DFT results

Ti substituting for Si at the coincidence interface of C54 TiSi2(001) with two sheets of graphene (one antisite atom per 0.59 nm², matched at 1:4 surface cells, rotated by 0.1°, graphene strained by -2.8% and -3.4%, with a the shortest axis and c the longest) was studied in r²SCAN+rVV10 (remark: not checked against measurements; an idealized interface, with no sites tried inside the graphene), where its free-surface segregation energy in TiSi2, antisite on the TiSi2 fracture surface, referenced to a bulk substitutional site (negative if bound) equals -1.97 eV.

Cl substituting for Si at the metastable form of the coincidence interface of C54 TiSi2(001) with N-terminated wurtzite AlN(000-1) (one solute atom per 0.79 nm², matched at 4:9 surface cells, rotated by 0.1°, AlN strained by 2.5% and 1.9%, with a the shortest axis and c the longest) was studied in DFT (r2SCAN) (remark: not checked against measurements; an idealized interface, with no sites tried inside the AlN; the clean interface may be only metastable; the conductor would break within itself first), where its E_seg,FS (substitutional site in bulk TiSi2, solute on the TiSi2 fracture surface, negative if favourable) equals -3.80 eV.

Within DFT (r2SCAN), Ti substituting for Si at the coherent interface of C54 TiSi2(001) with O-terminated α-quartz SiO2(0001) (one antisite atom per 0.59 nm², matched at 1:1 surface cells, rotated by 0.1°, SiO2 strained by -2.9% and -3.4%, with a the shortest axis and c the longest) (remark: not checked against measurements; an idealized interface, with no sites tried inside the SiO2; the host has moments that may be an artifact; the conductor would break within itself first; the fracture surfaces are metastable; the bare oxygen-rich face may have a lower form) is found to have a free-surface segregation energy in TiSi2, antisite on the TiSi2 fracture surface, referenced to a bulk substitutional site (negative if bound) of -1.26 eV.

Si substituting for Ti at the metastable form of the coincidence interface of C54 TiSi2(001) with N-terminated TiN(111) (one antisite atom per 1.38 nm², matched at 7:19 surface cells, rotated by 4.2°, TiN strained by -3.1% and -3.6%, with a the shortest axis and c the longest) was studied in DFT (r2SCAN) (remark: not checked against measurements; an idealized interface, with no sites tried inside the TiN; the clean interface may be only metastable; the fracture surfaces are metastable; the host has moments that may be an artifact; the conductor would break within itself first), where its free-surface segregation energy from a substitutional site in bulk TiSi2 (negative if bound) (antisite atom on the TiN fracture surface) equals -6.83 eV.

Al substituting for Si at the coincidence interface of C54 TiSi2(001) with Ru(0001) (one solute atom per 0.79 nm², matched at 1:3 surface cells, rotated by 29.9°, Ru strained by 2% and 1.4%, with a the shortest axis and c the longest) was studied in DFT (r2SCAN) (remark: not checked against measurements; an idealized interface, with no sites tried inside the Ru; the conductor would break within itself first), where its free-surface segregation energy from a substitutional site in bulk TiSi2 (negative if bound) (solute on the Ru fracture surface) equals -0.48 eV.

Within DFT (r2SCAN), Si substituting for Ti at the coincidence interface of C54 TiSi2(001) with bcc Ta(110) (one antisite atom per 1.18 nm², matched at 6:15 surface cells, rotated by 10.7°, Ta strained by 1.6% and 0.2%, with a the shortest axis and c the longest) (remark: not checked against measurements; an idealized interface, with no sites tried inside the Ta; the conductor would break within itself first) is found to have a free-surface segregation energy in TiSi2, antisite on the TiSi2 fracture surface, referenced to a bulk substitutional site (negative if bound) of -3.62 eV.

Al substituting for Si at the coincidence interface of C54 TiSi2(001) with Si-terminated 3C-SiC(111) (one solute atom per 0.59 nm², matched at 3:7 surface cells, rotated by 10.7°, SiC strained by 1.6% and 1%, with a the shortest axis and c the longest) was studied in DFT (r2SCAN) (remark: not checked against measurements; an idealized interface, with no sites tried inside the SiC), where its E_seg,FS (substitutional site in bulk TiSi2, solute on the TiSi2 fracture surface, negative if favourable) equals -0.53 eV.

S substituting for Ti at the coincidence interface of C54 TiSi2(001) with Ta-terminated WC-type TaN(0001) (one solute atom per 1.38 nm², matched at 7:19 surface cells, rotated by 4.2°, TaN strained by -1.2% and -1.8%, with a the shortest axis and c the longest) was studied in DFT (r2SCAN) (remark: not checked against measurements; an idealized interface, with no sites tried inside the TaN; the host has moments that may be an artifact; the conductor would break within itself first), where its surface segregation energy from a substitutional site in bulk TiSi2 to the TaN fracture surface (negative if favorable) equals -6.96 eV.